Calculated properties

Au2Se3Si in Cmc21 | DFT (r2SCAN) | ΔH_f -0.25 eV atom⁻¹
BaFeO6Rh in P312 | hybrid DFT (HSE06) (remark: doubtful: it includes the strain energy of another functional's geometry) | ΔH_f -1.28 eV atom⁻¹
Hg2ZnSeTe2 in P3m1 | PBEsol+D3(BJ) | ΔH_f -0.16 eV atom⁻¹
Au2Ag2In in C2/c | r2SCAN+SOC (remark: doubtful: it includes the strain energy of another functional's geometry) | ΔH_f -0.13 eV atom⁻¹
CdCu2MgO4 in Cmmm | DFT-PBEsol | ΔH_f -1.13 eV atom⁻¹
In6PSb5 in Pmm2 | DFT (r2SCAN) | ΔH_f -0.24 eV atom⁻¹
Al6Mg2N in Fm-3m | PET-MAD-S 1.6 (machine-learned potential) | ΔH_f 0.08 eV atom⁻¹
AlNi4Si3Y2 in P-4m2 | DFT-PBEsol | ΔH_f -0.88 eV atom⁻¹
Mg5NiIn in P4/mmm | hybrid DFT (HSE06) | ΔH_f -0.11 eV atom⁻¹
C8H6N2O2S4 in P-1 | DFT-PBEsol (remark: doubtful: it includes the strain energy of another functional's geometry) | ΔH_f -0.18 eV atom⁻¹
Co2InSr2 in Immm, ferromagnetic order | DFT-PBEsol | ΔH_f 0.12 eV atom⁻¹
BaCaIn2Rh4 in P2/m | PET-OMat-S (machine-learned potential) | ΔH_f -0.30 eV atom⁻¹
Cd2SiTe4 in I-42m | DFT-PBEsol | ΔH_f -0.21 eV atom⁻¹
ordered Ta0.5Nb0.5S2 in P1 | vdW-DF-cx (remark: doubtful: it includes the strain energy of another functional's geometry) | ΔH_f -1.39 eV atom⁻¹
Cs2MnBr4 in I4/mmm | hybrid DFT (HSE06) (remark: not the ground state) | ΔH_f -1.74 eV atom⁻¹
Pb6Se5Te in P-3m1 | MS2 | ΔH_f -0.51 eV atom⁻¹
NPtSSc in P4/mmm | DFT (LDA) | ΔH_f -0.84 eV atom⁻¹
ordered HfS0.8Se1.2 in C2/m | rev-vdW-DF2 | ΔH_f -1.50 eV atom⁻¹
Ti3TaSe8 in P-3m1 | BEEF-vdW (remark: doubtful: it includes the strain energy of another functional's geometry) | ΔH_f -1.00 eV atom⁻¹
LiLa2AuO2Se2 in P-4m2 | TM | ΔH_f -2.24 eV atom⁻¹
ZnInGeAs3 in Cm | hybrid DFT (HSE06) (remark: doubtful: it includes the strain energy of another functional's geometry) | ΔH_f -0.26 eV atom⁻¹
Ag2AlTi in Fm-3m | DFT-PBEsol | ΔH_f -0.13 eV atom⁻¹
Ca3Al2S5Se in R3 | DFT-PBEsol | ΔH_f -1.50 eV atom⁻¹
Au4BaBi4 in I4/m | rMS-RPBEl (remark: doubtful: it includes the strain energy of another functional's geometry) | ΔH_f -0.26 eV atom⁻¹